Computed values

When gaseous GeMe2(vinyl) (name: dimethyl(vinyl)germanium) is calculated with ωB97M-V//ωB97X-D3(BJ), the change in the cation's energy on relaxing from the neutral's geometry is -0.93 eV and the change in the anion's energy on relaxing from the neutral's geometry is -0.63 eV.
When gaseous Sc(OH) (name: hydroxoscandium) is calculated with ωB97M-V//ωB97X-D3(BJ) (remark: spin-contaminated; not a one-electron transition, so may not be a spectrum's first strong band), the change in the cation's energy on relaxing from the neutral's geometry is 0.00 eV.
We ran ωB97M-V//ωB97X-D3(BJ) on gaseous Ru(dmbd) (name: (2,3-dimethylbutadiene)ruthenium) and found that its change in the cation's energy on relaxing from the neutral's geometry is -0.18 eV and its change in the anion's energy on relaxing from the neutral's geometry is -0.01 eV.
When gaseous Zr(CF3)(OMe)3 (name: trimethoxo(trifluoromethyl)zirconium) is calculated with ωB97M-V//ωB97X-D3(BJ), the change in the cation's energy on relaxing from the neutral's geometry (the cation is rearranged) is -1.27 eV.
We ran ωB97M-V//ωB97X-D3(BJ) on gaseous Sb(SH)2 (name: bis(sulfanyl)antimony) and found that its change in the cation's energy on relaxing from the neutral's geometry is -0.19 eV and its change in the anion's energy on relaxing from the neutral's geometry is -0.62 eV.
We ran ωB97M-V//ωB97X-D3(BJ) on gaseous TeH(SH) (name: hydrido(sulfanyl)tellurium) and found that its change in the cation's energy on relaxing from the neutral's geometry is -0.46 eV and its change in the anion's energy on relaxing from the neutral's geometry is -0.96 eV.
We ran ωB97M-V//ωB97X-D3(BJ) on gaseous CCl3O (name: trichloromethoxy radical) and found that its change in the cation's energy on relaxing from the neutral's geometry (the cation is in loosely held pieces) is -3.28 eV and its change in the anion's energy on relaxing from the neutral's geometry is -1.07 eV.
We ran ωB97M-V//ωB97X-D3(BJ) on gaseous AlCl(OH) (name: chloro(hydroxo)aluminium) and found that its change in the cation's energy on relaxing from the neutral's geometry is -0.96 eV and its change in the anion's energy on relaxing from the neutral's geometry is -0.50 eV.
We ran ωB97M-V//ωB97X-D3(BJ) on gaseous Rh(PH3) (name: (phosphine)rhodium) and found that its change in the cation's energy on relaxing from the neutral's geometry is -0.22 eV.
When gaseous GaH(NMe3) (name: hydrido(trimethylamine)gallium) is calculated with ωB97M-V//ωB97X-D3(BJ), the change in the cation's energy on relaxing from the neutral's geometry is -0.41 eV.
When gaseous Ti(OiPr)3 (name: triisopropoxotitanium) is calculated with ωB97M-V//ωB97X-D3(BJ), the change in the cation's energy on relaxing from the neutral's geometry is -0.42 eV.
When gaseous Si(nPr)Cl (name: chloro(propyl)silicon) is calculated with ωB97M-V//ωB97X-D3(BJ), the change in the cation's energy on relaxing from the neutral's geometry is -0.45 eV and the change in the anion's energy on relaxing from the neutral's geometry is -0.26 eV.
When gaseous Ni(EtCp)F (name: (ethylcyclopentadienyl)fluoronickel) is calculated with ωB97M-V//ωB97X-D3(BJ) (remark: spin-contaminated), the change in the cation's energy on relaxing from the neutral's geometry is -0.26 eV.
When gaseous InCl3 (name: indium trichloride) is calculated with ωB97M-V//ωB97X-D3(BJ), the change in the cation's energy on relaxing from the neutral's geometry is -0.90 eV and the change in the anion's energy on relaxing from the neutral's geometry is -1.33 eV.
We ran ωB97M-V//ωB97X-D3(BJ) on gaseous CH3F (name: fluoromethane) and found that its change in the cation's energy on relaxing from the neutral's geometry is -0.63 eV.
When gaseous Cr(CO)3 (name: tricarbonylchromium) is calculated with ωB97M-V//ωB97X-D3(BJ) (remark: a ground state's spin is unsure), the change in the cation's energy on relaxing from the neutral's geometry is -0.71 eV and the change in the anion's energy on relaxing from the neutral's geometry is -0.11 eV.
We ran ωB97M-V//ωB97X-D3(BJ) on gaseous SnF4(PMe3) (name: tetrafluoro(trimethylphosphine)tin) and found that its change in the cation's energy on relaxing from the neutral's geometry is -1.51 eV.
We ran ωB97M-V//ωB97X-D3(BJ) on gaseous VEtCl3 (name: trichloro(ethyl)vanadium) and found that its change in the cation's energy on relaxing from the neutral's geometry is -0.26 eV and its change in the anion's energy on relaxing from the neutral's geometry is -0.50 eV.
We ran ωB97M-V//ωB97X-D3(BJ) on gaseous HfClBr3 (name: tribromochlorohafnium) and found that its change in the cation's energy on relaxing from the neutral's geometry is -0.51 eV and its change in the anion's energy on relaxing from the neutral's geometry is -0.51 eV.
We ran ωB97M-V//ωB97X-D3(BJ) on gaseous GaHCl2 (name: dichlorohydridogallium) and found that its change in the cation's energy on relaxing from the neutral's geometry is -0.75 eV and its change in the anion's energy on relaxing from the neutral's geometry is -1.17 eV.
When gaseous CH2FBr (name: bromofluoromethane) is calculated with ωB97M-V//ωB97X-D3(BJ), the change in the cation's energy on relaxing from the neutral's geometry is -0.09 eV.
We ran ωB97M-V//ωB97X-D3(BJ) on gaseous Ir(PH3) (name: (phosphine)iridium) and found that its change in the cation's energy on relaxing from the neutral's geometry is -0.16 eV.
We ran ωB97M-V//ωB97X-D3(BJ) on gaseous LaEtCl2 (name: dichloro(ethyl)lanthanum) and found that its change in the cation's energy on relaxing from the neutral's geometry is -0.99 eV and its change in the anion's energy on relaxing from the neutral's geometry is -0.16 eV.
When gaseous GaMe2(OMe) (name: methoxodimethylgallium) is calculated with ωB97M-V//ωB97X-D3(BJ), the change in the cation's energy on relaxing from the neutral's geometry is -0.83 eV.